First-principles data

Q: What does r2SCAN meta-GGA give for orthorhombic AlSc2B6 in Pbam?
A: The Bader partial charge averaged over Sc sites is 1.61 e, the Bader partial charge averaged over Al sites is 2.25 e and the Bader partial charge averaged over B sites is -0.91 e.

Q: What does r2SCAN meta-GGA give for YMn6Co6 in Immm?
A: The Bader partial charge averaged over Y sites is 1.65 e, the Bader partial charge averaged over Mn sites is 0.26 e and the Bader partial charge averaged over Co sites is -0.53 e.